{"compound": "triclinic Li2TlGaSe2Te2", "space_group": "P1", "method": "AM05", "remark": "doubtful: it includes the strain energy of another functional's geometry", "ΔH_f [eV atom⁻¹]": -0.6}
{"compound": "tetragonal Mg4Sb2N", "space_group": "I4/mmm", "method": "PBEsol", "ΔH_f [eV atom⁻¹]": -0.5}
{"compound": "rhombohedral ScIn2Al2N5", "space_group": "R3m", "system": "R3m configuration, 30% heteroatomic pairs", "method": "r2SCAN", "ΔH_f [eV atom⁻¹]": -1.0}
{"compound": "tetragonal Sr2LaO3F", "space_group": "P4/nmm", "method": "optPBE-vdW", "remark": "doubtful: it includes the strain energy of another functional's geometry", "ΔH_f [eV atom⁻¹]": -3.2}
{"compound": "tetragonal BaRhIrSi2", "space_group": "I-4m2", "method": "r2SCAN", "ΔH_f [eV atom⁻¹]": -0.9}
{"compound": "tetragonal Sc4Ru3Pd", "space_group": "I4/mmm", "method": "PBEsol", "ΔH_f [eV atom⁻¹]": -0.7}
{"compound": "tetragonal Ca2ZrPt7P3", "space_group": "I-4m2", "method": "HSE06", "ΔH_f [eV atom⁻¹]": -1.2}
{"compound": "rhombohedral BAl6N6Sb", "space_group": "R3m", "method": "r2SCAN", "ΔH_f [eV atom⁻¹]": -1.1}